Calculated properties

[r²SCAN] Ti5Zr [P-62m]: energy of formation = 0.03 eV/atom
[PET-OMAD-S (machine-learned potential)] GaMgPdRh [F-43m]: energy of formation = -0.70 eV/atom
[HSE] Ti4WV3C4 [R3m]: energy of formation = -0.57 eV/atom
[r²SCAN] Rb2TeO2F4 [C2/m]: energy of formation = -2.24 eV/atom
[rMS-RPBEl] CoFeGe2Sc [I-4m2]: energy of formation = -0.48 eV/atom
[optB86b-vdW] GaNbZn2 [P4/mmm]: energy of formation = -0.27 eV/atom
[r2SCAN+SOC] Zr3Ga [Pmmn]: energy of formation = -0.31 eV/atom
[HSE] Cu3Al5 [P-6m2]: energy of formation = -0.08 eV/atom
[r²SCAN] Cu3In2AlO6 [C2/m]: energy of formation = -1.62 eV/atom
[PET-OMat-S (machine-learned potential)] CoScZn [Imma]: energy of formation = -0.31 eV/atom
[rev-vdW-DF2] Ru3Ta [I4/mmm] (remark: doubtful: it includes the strain energy of another functional's geometry): energy of formation = -0.14 eV/atom
[PET-MAD-S 1.6 (machine-learned potential)] Ag2CdGeSe2Te2 [Fmm2]: energy of formation = -0.28 eV/atom
[r²SCAN] Al3As5B2 [R3m]: energy of formation = -0.21 eV/atom
[MS2] LaMg2Si2 [I4/mmm] (remark: doubtful: it includes the strain energy of another functional's geometry): energy of formation = -0.45 eV/atom
[LDA] MgSiN2 [Cm]: energy of formation = -1.53 eV/atom
[SG4] STe2Zn3 [Cmc21]: energy of formation = -0.46 eV/atom